Computed values

DFT-PBEsol run on Sr3Ir4Sn4 (space group I-42m), neutral Sn-on-Ir antisite, 33-atom cell finished: mean density of states in a window of roughly ±0.4 eV centred on E_F = 0.350 states/eV per atom
BEEF-vdW run on trigonal Pt2Ge (space group P31m, #157), Sb_Pt defect (10-fold site), substituted fraction x = 1/18 finished: mean density of states in a window of roughly ±0.4 eV centred on E_F = 0.354 states/eV per atom
SOGGA11 run on rhombohedral Ti3Ni4 (space group R-3, #148), Pt_Ni defect (8-fold site), substituted fraction x = 1/16 finished: mean density of states in a window of roughly ±0.4 eV centred on E_F = 0.904 states/eV per atom
OFR2 run on L12 TaRh3 (space group Pm-3m) finished: mean density of states in a window of roughly ±0.4 eV centred on E_F = 0.612 states/eV per atom
BEEF-vdW run on rhombohedral MnFe2Sn (space group R-3m, #166), Sn_Fe^{×} defect, 32-atom supercell (remark: doubtful) finished: mean density of states in a window of roughly ±0.4 eV centred on E_F = 0.818 states/eV per atom, spin polarisation in the vicinity of the Fermi level = -0.80 %, net μ_spin per cell = 1.954 μB, highest spin moment of any atom = 2.831 μB
MS-B86bl run on rhombohedral Pd3AuBi6Sb2 (space group R-3, #148) finished: mean density of states in a window of roughly ±0.4 eV centred on E_F = 0.434 states/eV per atom
DFT-r2SCAN run on hexagonal Ta2NbN3 (space group P-6, #174), Pb_Nb defect, substituted fraction x = 1/6 finished: mean density of states in a window of roughly ±0.4 eV centred on E_F = 0.172 states/eV per atom
DFT-PBEsol run on orthorhombic RbUAuTe3 (space group Cmcm, #63) finished: mean density of states in a window of roughly ±0.4 eV centred on E_F = 1.062 states/eV per atom, spin polarisation in the vicinity of the Fermi level = 98.95 %, highest spin moment of any atom = 2.039 μB
HISS run on Ta2W3S10 (space group P1) finished: mean density of states in a window of roughly ±0.4 eV centred on E_F = 0.214 states/eV per atom
rVV10 run on rhombohedral TaMoS3Se (space group R3m, #160) (remark: doubtful: the cells may differ in a second way, such as a distortion that only some of them made, so their differences needn't come from the stated change) finished: mean density of states in a window of roughly ±0.4 eV centred on E_F = 0.396 states/eV per atom
r²SCAN+SOC run on D019 Ti3In (space group P63/mmc, #194), Hf_Ti defect, substituted fraction x = 1/18 finished: mean density of states in a window of roughly ±0.4 eV centred on E_F = 1.110 states/eV per atom
optB88-vdW run on TiPd2 (space group I4/mmm), Ir substituting for Pd, 1 in 18 finished: mean density of states in a window of roughly ±0.4 eV centred on E_F = 0.673 states/eV per atom